1. Be2YNbSi2 (beryllium yttrium niobium silicide) (P-3m1, No. 164), under biaxial strain of -1% in the (0001) plane: PBEsol lattice constant a 3.686 Å, lattice constant c 7.367 Å, density 4.905 g/cm³, mean distance to the nearest neighbour 2.347 Å, shortest distance from Y to its first shell of neighbours 2.900 Å, longest distance from Y to its first shell of neighbours 2.985 Å
2. SrCaPb2O6 (strontium calcium lead oxide) (P4/mmm, No. 123): PBEsol (remark: doubtful) density of states within about 0.2 eV of the Fermi level 0.092 states/eV per atom
3. HfV4S5Se5 (P3m1, No. 156): vdW-DF-cx density of states within about 0.4 eV of the Fermi level 0.613 states/eV per atom, spin polarisation near the Fermi level 26.46 %, largest spin moment on one atom 0.940 μB
4. intermetallic Pt3Sn (Pm-3m, No. 221), constrained to the Ti3Sn lattice: PET-MAD-S 1.6 (machine-learned potential) longitudinal speed of sound in a polycrystal 3.361 km/s, transverse speed of sound in a polycrystal 1.511 km/s, elastic Debye temperature 193.7 K
5. boehmite (HAlO2) (Cmc2_1, No. 36), +1.6% (010) biaxial strain, out-of-plane dimension fixed: PBE+D3(BJ) static dielectric constant 8.0
6. GeBiSbTe4 (R-3m): r²SCAN+rVV10 mean electron effective mass 0.13 electron masses
7. Pb4SSeTe2 (Pmm2, No. 25), under biaxial strain of -0.8% in the (010) plane: PBEsol energy relative to the unstrained cell 1.850 meV/atom, mean in-plane stress, positive in tension -1.223 GPa
8. BaBeS2 (barium beryllium sulfide) (P3m1, No. 156): PBE formation energy -1.00 eV per atom
9. KAlSnO4 (P31c): PBEsol formation energy -2.14 eV per atom
10. high quartz (silicon dioxide), +2% (0001) biaxial strain, out-of-plane dimension fixed: BKS (force field) energy relative to the unstrained cell 12.07 meV/atom, mean in-plane stress, positive in tension 6.802 GPa
11. BaCaZr2O6 (barium calcium zirconium oxide) (Pm, No. 6): PBEsol (remark: doubtful) hole mass (harmonic mean over directions) 1.691 m_e
12. TiNbGe4 (titanium niobium germanide) (F222, No. 22), under biaxial strain of -4.5% in the (001) plane: PBE density of states within about 0.2 eV of the Fermi level 0.342 states/eV per atom, energy relative to the unstrained cell 60.61 meV/atom, mean in-plane stress, positive in tension -13.65 GPa
13. RuNbN2 (ruthenium niobium nitride) (P3m1, No. 156), at 3 GPa: PET-OMAD-S (machine-learned potential) volume 12.1 Å³ per atom
14. MoReSe3S, isolated sheet, uniaxial strain εxx = +2.4%, x ∥ shortest lattice vector: PBEsol density of states within about 0.2 eV of the Fermi level 0.547 states/eV per atom, energy relative to the unstrained cell 4.857 meV/atom, uniaxial stress, positive in tension 1.900 N/m
15. intermetallic Mg3Lu (Pm-3m, No. 221): PBEsol bulk modulus 43 GPa
16. Ru2Cu5Al5 (R3): PET-OMat-S (machine-learned potential) volume 13.5 Å³ per atom
17. WTe2, sheet: PBE mean in-plane Young's modulus of the sheet 86.04 N/m
18. yttrium trifluoride (Fm-3m, No. 225): PBEsol formation energy -3.88 eV per atom [observed: YF3 (Pnma): formation enthalpy -4.5883 eV/atom]
19. CsCl-type TaW: r2SCAN formation energy -0.09 eV per atom
20. BaSrZrTiO6 (P4_2/mmc, No. 131): MACE-MPA-0 (machine-learned potential) formation energy -3.31 eV per atom
21. BaSnZr2O6 (barium tin zirconium oxide) (I-42m, No. 121): MACE-MPA-0 (machine-learned potential) volume 14.8 Å³ per atom
22. MoSiC2 (P-4m2), +3% biaxial strain in the (001) plane: AM05 density of states within about 0.2 eV of the Fermi level 0.644 states/eV per atom, mean Fermi velocity 4.018 10⁵ m/s, mean in-plane stress, positive in tension 7.905 GPa
23. intermetallic TiAu (Pm-3m, No. 221), constrained to the TiPd lattice: PBE theoretical band gap 0.00 eV
24. Al3PAs2 (Imm2): LDA density 3.342 g/cm³, mean distance to the nearest neighbour 2.388 Å, lattice constant a 3.946 Å, lattice constant b 11.83 Å, lattice constant c 5.572 Å, mean distance from the Al site to its 4 nearest neighbours 2.415 Å